Task: estimate the r2SCAN meta-GGA result for SrYTi2O6 in Pmn21.
Answer: net magnetization 0.1 Bohr magnetons per atom

Q: What does r2SCAN+rVV10 give for Ba(IO3)2 in #5?
A: The net magnetization is 0.0 Bohr magnetons per atom.

Q: What does r2SCAN+rVV10 give for Mg3B2O2 in #166?
A: The net magnetization is 0.0 Bohr magnetons per atom.

Task: estimate the r2SCAN meta-GGA result for BaLa2O2F4 in #139.
Answer: net magnetization 0.0 Bohr magnetons per atom

Task: estimate the GGA-PBEsol result for Cu3SiH in #221.
Answer: net magnetization 0.0 Bohr magnetons per atom

Task: estimate the r2SCAN+rVV10 result for Li6Zn5Mo11N22 in #156.
Answer: net magnetization 0.0 Bohr magnetons per atom

Q: What does r2SCAN meta-GGA give for CaPt2AuB in #129?
A: The net magnetization is 0.0 Bohr magnetons per atom.

Q: What does optB88-vdW give for RhTe2 in #205?
A: The net magnetization is 0.0 Bohr magnetons per atom.

Q: What does r2SCAN meta-GGA give for LiNbO2 in #160?
A: The net magnetization is 0.0 Bohr magnetons per atom.

Task: estimate the r2SCAN+U result for HoCuO3 in #185 (remark: 4f moments left out).
Answer: net magnetization 0.0 Bohr magnetons per atom

Task: estimate the r2SCAN meta-GGA result for CaCo2B2 in #139.
Answer: net magnetization 0.0 Bohr magnetons per atom

Task: estimate the r2SCAN meta-GGA result for V2Cr2SiB6 in Cmmm.
Answer: net magnetization 0.0 Bohr magnetons per atom

Q: What does r2SCAN+rVV10 give for BiOCl in #130?
A: The net magnetization is 0.0 Bohr magnetons per atom.

Task: estimate the r2SCAN meta-GGA result for Ca7MgPd in #216 (remark: the magnetic order is undecided).
Answer: net magnetization 0.0 Bohr magnetons per atom

Q: What does r2SCAN+rVV10 give for (PH4)Cl·3HF in R3?
A: The net magnetization is 0.0 Bohr magnetons per atom.

Q: What does r2SCAN meta-GGA give for Li2PdH3 in #63?
A: The net magnetization is 0.0 Bohr magnetons per atom.